Simulation summary

- bcc molybdenum: PBEsol density of states within about 0.2 eV of the Fermi level 0.618 states/eV per atom, mean Fermi velocity 8.007 10⁵ m/s, shear modulus (Hill average) 126.9 GPa, Young's modulus (Hill average) 330.4 GPa, elastic constant C11 491.4 GPa, elastic constant C12 172.2 GPa [measured: shear modulus = 120 GPa (polycrystal, arc-cast), Young's modulus = 329 GPa (wire), C11 = 460 GPa (bcc, single crystal, 298 K), C12 = 176 GPa (bcc)]
- CGe2Si3 (P3m1, no. 156), pressure: 2 GPa: LDA density of states within about 0.2 eV of the Fermi level 0.142 states/eV per atom
- GeSiCSn (P3m1): PBEsol density of states within about 0.2 eV of the Fermi level 0.068 states/eV per atom
- MnCoPtNi (Pmmm): WC density of states within about 0.2 eV of the Fermi level 1.082 states/eV per atom, spin polarisation near the Fermi level 35.96 %, largest spin moment on one atom 2.844 μB
- ordered Sn0.5Si1.5GeC (Pm, no. 6), pressure: 20 GPa: r²SCAN density of states within about 0.2 eV of the Fermi level 0.179 states/eV per atom
- ordered Sn0.5Ge0.5 (P6_3mc, no. 186): PBEsol (remark: doubtful) density of states within about 0.2 eV of the Fermi level 0.044 states/eV per atom
- AlPt3SnZn3 (Amm2, no. 38), pressure: 3 GPa: PBE density of states within about 0.2 eV of the Fermi level 0.298 states/eV per atom
- Ag2CuIn (Pmn21): PBE+D3 density of states within about 0.2 eV of the Fermi level 0.296 states/eV per atom
- CNRuW (Pmn2_1, no. 31): PBE density of states within about 0.2 eV of the Fermi level 0.399 states/eV per atom
- IrPt3Si4 (Pm), -2.25% biaxial strain in the (001) plane: PBE density of states within about 0.2 eV of the Fermi level 0.241 states/eV per atom, energy relative to the unstrained cell 15.91 meV/atom, mean in-plane stress, positive in tension -7.712 GPa
- ordered NiGe0.25Si0.75 (R3, no. 146), ε_[1-100] = +2.4%, uniaxial: LDA density of states within about 0.2 eV of the Fermi level 0.335 states/eV per atom, energy relative to the unstrained cell 2.789 meV/atom, uniaxial stress, positive in tension 3.245 GPa
- CPbSnTa (R3m, no. 160): r2SCAN+rVV10 density of states within about 0.2 eV of the Fermi level 0.450 states/eV per atom, mean Fermi velocity 6.758 10⁵ m/s
- HfN2V (P-6m2, no. 187): LDA density of states within about 0.2 eV of the Fermi level 0.639 states/eV per atom, mean Fermi velocity 3.613 10⁵ m/s
- CdSr3 (Fm-3m, no. 225): PBE+D3 density of states within about 0.2 eV of the Fermi level 0.933 states/eV per atom, mean Fermi velocity 2.892 10⁵ m/s
- MoReSSe3 (P3m1, no. 156), pressure: 4 GPa: SCAN density of states within about 0.2 eV of the Fermi level 0.435 states/eV per atom
- EuGa4 (I4/mmm, no. 139), +3% isotropic strain within the (001) plane: LDA (VWN) (remark: doubtful) density of states within about 0.2 eV of the Fermi level 0.428 states/eV per atom, spin polarisation near the Fermi level 28.52 %
- face-centered cubic copper, ε_biax = +1.6% in the (001) plane, all other strains zero: r²SCAN density of states within about 0.2 eV of the Fermi level 0.296 states/eV per atom, mean Fermi velocity 11.31 10⁵ m/s
- SnTe4Zn3 (P4/mmm, no. 123): PBE (remark: doubtful) density of states within about 0.2 eV of the Fermi level 0.329 states/eV per atom
- fcc gold: LAK density of states within about 0.2 eV of the Fermi level 0.279 states/eV per atom, mean Fermi velocity 14.31 10⁵ m/s
- BiO3Ru (R3m, no. 160): rSCAN density of states within about 0.2 eV of the Fermi level 0.320 states/eV per atom, largest spin moment on one atom 0.780 μB
- CCrNNb (R3m, no. 160), lattice fixed to that of TiNbCN: PBE (remark: doubtful) density of states within about 0.2 eV of the Fermi level 0.278 states/eV per atom, spin polarisation near the Fermi level -46.17 %
- CuFeY (Imma, no. 74), ε_biax = +2% in the (001) plane, all other strains zero: PBE density of states within about 0.2 eV of the Fermi level 1.309 states/eV per atom, spin polarisation near the Fermi level -52.29 %, largest spin moment on one atom 1.970 μB, mean in-plane stress, positive in tension 3.289 GPa
- Ag3In3Li2 (Cm, no. 8), +3% isotropic strain within the (001) plane: PBE+D3(BJ) (remark: doubtful: the k-mesh, or the interpolation on it, may be too coarse) density of states within about 0.2 eV of the Fermi level 0.303 states/eV per atom
- B2 TiRh (Pm-3m): LDA density of states within about 0.2 eV of the Fermi level 1.399 states/eV per atom, mean Fermi velocity 3.610 10⁵ m/s